barium strontium tantalum oxide (BaSrTa2O6) in P4/mmm was studied in MACE-MPA-0 (machine-learned potential), where its formation energy equals -3.00 eV/atom.
InGa7Se7S in P3m1 (under biaxial strain of +1% in the (0001) plane) was studied in r2SCAN+D3(BJ), where its volume equals 25.0 Å³/atom.
Within r2SCAN+D3(BJ), C2H4N2Se2 in P21/c (under 2 GPa pressure) is found to have a volume of 11.9 Å³/atom.
Within HSE06, yttrium hafnium nitride (Y5HfN6) in C2/m is found to have a volume of 13.9 Å³/atom.
InBiSSe2 in P3m1 was studied in HSE12s, where its computed band gap equals 1.29 eV.
A freestanding sheet of WMoS3Se was studied in PBEsol, where its electron effective mass equals 0.45 m_e.
Cs3RbRhO4 in Cm was studied in LDA, where its largest spin moment on one atom equals 1.480 μB.
Within PBEsol, GeSi2C2Sn in I-4m2 is found to have a lattice constant a of 3.473 Å, a lattice constant c of 15.22 Å, a density of 4.911 g/cm³ and a mean distance to the nearest neighbour of 2.072 Å.
Ba4Ir4Ga2SiGe in I4mm (lattice parameters set to Ca4Ir4Ga2SiGe values) was studied in HISS+SOC, where its computed band gap equals 0.00 eV.
cesium platinum oxide (Cs4PtO4) in C2/m was studied in PBEsol, where its density of states within about 0.2 eV of the Fermi level equals 1.236 states/eV per atom.
Co4N in Pm-3m (+1.5% biaxial strain in the (001) plane) was studied in PBEsol, where its computed band gap equals 0.00 eV.
9R perovskite barium metasilicate (+1.5% (0001) biaxial strain, out-of-plane dimension fixed) was studied in PBEsol (remark: doubtful: two programs disagree under PBEsol), where its energy relative to the unstrained cell equals 5.287 meV/atom.
Within HSE06, lead cobalt fluoride (PbCoF4) in C2/m is found to have an electron effective mass of 1.23 m_e.
niobium vanadium chromium nitride (NbV2CrN4) in Cmmm was studied in r2SCAN, where its magnetic moment equals 0.73 μB/atom.
Within r2SCAN, the Lu-Pd-Al compound LuPd5Al4 in P4/mmm is found to have a computed band gap of 0.00 eV.
dichromium boride (Cr2B) in I4/mcm (under biaxial strain of -1% in the (001) plane) was studied in r2SCAN, where its lattice constant a equals 5.057 Å, its lattice constant c equals 4.278 Å, its density equals 6.969 g/cm³, its mean distance to the nearest neighbour equals 2.159 Å, its shortest distance from B to its first shell of neighbours equals 2.139 Å and its longest distance from B to its first shell of neighbours equals 2.169 Å. When unstrained Cr2B (CuAl2 type, I4/mcm) is measured, a = 5.18, c = 4.316 Å. When unstrained Cr2B (tetragonal, I4/mcm) is measured, the density is 6.53 g/cm³.
YSc2SiC in P4/mmm was studied in PBEsol, where its volume equals 18.4 Å³/atom.
Within OFR2, Ti4Ru5Al in P4/mmm is found to have a density of states within about 0.2 eV of the Fermi level of 0.240 states/eV per atom.
Within r2SCAN, ScZn2SbO6 in R3 is found to have a hole mass (harmonic mean over directions) of 3.371 m_e.
zirconium vanadium palladium silicide (ZrVPd2Si4) in Pmmm was studied in r2SCAN, where its volume equals 14.5 Å³/atom.
Mg5HgS4Se2 in P3m1 (under biaxial strain of -3% in the (11-20) plane) was studied in HSE06, where its computed smallest direct gap equals 2.183 eV, its median energy of the optical transitions equals 7.574 eV, its energy relative to the unstrained cell equals 9.948 meV/atom and its mean in-plane stress, positive in tension equals -2.038 GPa.
Hf2VPb in P4/mmm was studied in r2SCAN, where its density equals 12.70 g/cm³, its mean distance to the nearest neighbour equals 2.933 Å, its lattice constant a equals 3.522 Å, its lattice constant c equals 6.480 Å and its mean distance from the Pb site to its 14 nearest neighbours equals 3.216 Å.
Within r2SCAN+D3(BJ), C8H10Sb2 in P21/c is found to have a mean distance from the Sb site to its first shell of neighbours of 2.071 Å.
scandium nickel carbide (ScNiC2) in Amm2 was studied in MACE-MPA-0 (machine-learned potential) (remark: without LO-TO splitting), where its highest zone-center phonon equals 1292 cm-1.